Simulation summary

r2SCAN gives TaLaSr2O6 [P1] a D_calc of 6.54 g/cm3, an energy relative to competing phases of 9 meV/atom and a cohesive energy per atom of 6.62 eV per atom. r²SCAN+rVV10 predicts that Sn3TiSb5 [P-43n] has a net magnetic moment μ of 0.00 Bohr magnetons per atom.